crystal & symmetry & system & functional & result \\
\hline
IrRhCo8 & P2_1/m & 2 + 2 superlattice & PBEsol & DOS within ~0.4 eV of E_F 1.365 states/eV per atom; spin polarization ratio near the Fermi energy -30.29 %; maximum spin magnetic moment on a single atom 1.672 μB \\
CrRu2ZnGa & Pmmn & 2 + 2 superlattice & r2SCAN & mass per unit volume 9.648 g/cc; mean distance to the closest neighbouring atom 2.569 angstrom; cell parameter a 3.000 angstrom; lattice parameter b 14.85 angstrom; lattice parameter c 6.015 angstrom; mean separation ⟨d⟩ between zinc and its 12 closest neighbors 2.716 angstrom \\
CsKBa2Sb2 & P-6m2 & 2 + 2 superlattice & PBEsol & average electron effective mass 0.26 m0 \\
ZrTiMn2Co2Ga2 & P-4m2 & 1 + 1 superlattice & optB88-vdW & DOS within ~0.4 eV of E_F 1.060 states/eV per atom; spin polarization ratio near the Fermi energy -60.19 %; maximum spin magnetic moment on a single atom 0.912 μB \\